Simulation summary

## ordered Ga$_{0.875}$Al$_{0.125}$As (Pm, #6)
DFT (r2SCAN) results
ΔH$_f$: -0.47 eV atom⁻¹

## K$_2$ZrWO$_6$ (P4/mmm, #123)
DFT-PBEsol results
ΔH$_f$: -2.53 eV atom⁻¹

## HoV4FeSn7 (Imm2)
DFT-PBE results
ΔH$_f$: -0.06 eV atom⁻¹

## InWO$_3$ (Pm$\bar{3}$m, #221), R3c starting geometry
DFT-PBEsol results
ΔH$_f$: -1.62 eV atom⁻¹

## ordered Ba$_{0.5}$Ca$_{0.5}$HfO$_3$ (P4/mmm, #123)
SevenNet-0 (machine-learned potential) results
ΔH$_f$: -3.36 eV atom⁻¹

## CuLi2Sb (Fm-3m)
PBE+D4 results
ΔH$_f$: -0.26 eV atom⁻¹

## NiCuIn (P3m1, #156)
SevenNet-0 (machine-learned potential) results
ΔH$_f$: -0.01 eV atom⁻¹

## Sc7AlN8 (Fmm2)
DFT-PBEsol results
ΔH$_f$: -1.82 eV atom⁻¹

## BaSb$_2$ (C2/m, #12)
DFT (LDA) results
remark: doubtful: it includes the strain energy of another functional's geometry
ΔH$_f$: -0.67 eV atom⁻¹

## HfSnO$_4$ (P$\bar{4}$m2, #115)
revPBE results
ΔH$_f$: -2.31 eV atom⁻¹

## ordered ZnS$_{0.5}$Te$_{0.375}$Se$_{0.125}$ (P3m1, #156)
DFT-PBE results
ΔH$_f$: -0.60 eV atom⁻¹

## ordered SrHf$_{0.5}$Ti$_{0.5}$O$_3$ (Amm2, #38), Amm2 symmetry before relaxation
DFT (r2SCAN) results
ΔH$_f$: -3.52 eV atom⁻¹

## SnSi4C2Ge3 (R3m)
rev-vdW-DF2 results
ΔH$_f$: 0.32 eV atom⁻¹

## ordered Au$_2$PbP$_{1.5}$Sb$_{0.5}$ (Cm, #8)
DFT-PBE results
remark: doubtful: it includes the strain energy of another functional's geometry
ΔH$_f$: -0.02 eV atom⁻¹

## ordered Ge$_{0.5}$Si$_{0.5}$O$_2$ (P2$_1$, #4)
DFT-PBE results
ΔH$_f$: -2.07 eV atom⁻¹

## dinickel germanide (Ni$_2$Ge) (P6$_3$/mmc, #194)
DFT-PBEsol results
ΔH$_f$: -0.34 eV atom⁻¹
lab value: Ni2Ge (Pnma): formation enthalpy -110.1 kJ/mol

## Li$_4$AgF$_5$ (R$\bar{3}$m, #166)
DFT (r2SCAN) results
remark: doubtful: it includes the strain energy of another functional's geometry
ΔH$_f$: -2.79 eV atom⁻¹

## RuCo$_3$N (C2, #5)
DFT-PBE results
ΔH$_f$: 0.33 eV atom⁻¹

## AgPdGa6 (P4/mmm)
MACE-MPA-0 (machine-learned potential) results
ΔH$_f$: -0.13 eV atom⁻¹

## AlB$_3$P$_4$ (P$\bar{6}$m2, #187)
PET-OMat-S (machine-learned potential) results
remark: doubtful: it includes the strain energy of another functional's geometry
ΔH$_f$: 0.41 eV atom⁻¹

## ScCuS$_2$ (P3m1, #156)
DFT-PBEsol results
ΔH$_f$: -1.35 eV atom⁻¹

## thortveitite-type zinc pyrophosphate
MACE-MPA-0 (machine-learned potential) results
ΔH$_f$: -2.13 eV atom⁻¹
lab value: Zn2P2O7 (C2/c): formation enthalpy -600 kcal/mol (single crystal, 298.15 K)

## thorium dodecaboride (ThB$_{12}$) (Fm$\bar{3}$m, #225)
r²SCAN+SOC results
ΔH$_f$: -0.26 eV atom⁻¹

## lithium thiogallate (LiGaS$_2$) (P3m1, #156)
DFT-PBEsol results
ΔH$_f$: -0.92 eV atom⁻¹